Calculated properties

crystal	system	functional	remark	result
H2 adsorbed on 4H-SiC(0001) with monolayer H termination of the top Si atoms	coverage 1.02 per nm², intact	r²SCAN+rVV10	not checked against measurements	E_ads (negative for stable adsorption) -0.02 eV
Al(Me-amd)(C2H5)2 adsorbed on Ni2Al3(10-11) with Al termination	Me-amd: N,N'-dimethylacetamidinate	r²SCAN+rVV10//rev-vdW-DF2	the same calculation in rev-vdW-DF2 missed its lab check	adsorption energy (negative values indicate binding) -2.45 eV; formation energy relative to Al(s), CH4(g), NH3(g) and H2(g) 4.56 eV